Calculations on Li₃ClF₂ (Immm, No. 71) with r²SCAN yield a mean Li Bader volume of 3.1 Å^3, a mean Cl Bader volume of 28.3 Å^3 and a mean F Bader volume of 14.6 Å^3.
With r2SCAN+rVV10, we obtain for Li₂Y₂PaSe₆ (C2/m, No. 12) a mean Li Bader volume of 4.1 Å^3, a mean Y Bader volume of 15.0 Å^3, a mean Pa Bader volume of 20.9 Å^3 and a mean Se Bader volume of 36.5 Å^3.
Calculations on Cs₂ThW₃O₁₂ (R3̄m, No. 166) with r²SCAN yield a mean Cs Bader volume of 38.3 Å^3, a mean Th Bader volume of 18.2 Å^3, a mean W Bader volume of 8.6 Å^3 and a mean O Bader volume of 15.3 Å^3.
With r²SCAN, we obtain for MoCo₃Al₂ (P4/mmm, No. 123) a mean Mo Bader volume of 14.1 Å^3, a mean Co Bader volume of 15.9 Å^3 and a mean Al Bader volume of 5.2 Å^3.
With r²SCAN, we obtain for CaYCuGa (F4̄3m, No. 216) a mean Ca Bader volume of 13.8 Å^3, a mean Y Bader volume of 17.8 Å^3, a mean Cu Bader volume of 26.0 Å^3 and a mean Ga Bader volume of 31.5 Å^3.
Calculations on Ba2AgAu4Si3 (P-4m2) with r²SCAN yield a mean Ba Bader volume of 24.3 Å^3, a mean Ag Bader volume of 19.2 Å^3, a mean Au Bader volume of 24.8 Å^3 and a mean Si Bader volume of 17.6 Å^3.
With r²SCAN, we obtain for CaZrAs (P4/nmm, No. 129) a mean Ca Bader volume of 14.8 Å^3, a mean Zr Bader volume of 20.0 Å^3 and a mean As Bader volume of 35.4 Å^3.
With r2SCAN+rVV10, we obtain for TlEuS₂ (R3̄m, No. 166) a mean Tl Bader volume of 29.1 Å^3, a mean Eu Bader volume of 18.1 Å^3 and a mean S Bader volume of 29.5 Å^3.
With r2SCAN+rVV10, we obtain for C₁₄H₁₇IO₃ (P1̄, No. 2) a mean C Bader volume of 9.5 Å^3, a mean H Bader volume of 6.6 Å^3, a mean O Bader volume of 14.9 Å^3 and a mean I Bader volume of 46.3 Å^3.
With r²SCAN, we obtain for YV2Ir2 (I4/mmm) a mean Y Bader volume of 15.3 Å^3, a mean V Bader volume of 10.8 Å^3 and a mean Ir Bader volume of 26.5 Å^3.
Calculations on NaCuTiO3 (Pnma) with r²SCAN yield a mean Na Bader volume of 8.5 Å^3, a mean Cu Bader volume of 16.1 Å^3, a mean Ti Bader volume of 7.1 Å^3 and a mean O Bader volume of 14.0 Å^3.
Calculations on BaCu9Si4 (I4/mcm) with r²SCAN yield a mean Ba Bader volume of 22.4 Å^3, a mean Cu Bader volume of 12.3 Å^3 and a mean Si Bader volume of 15.0 Å^3.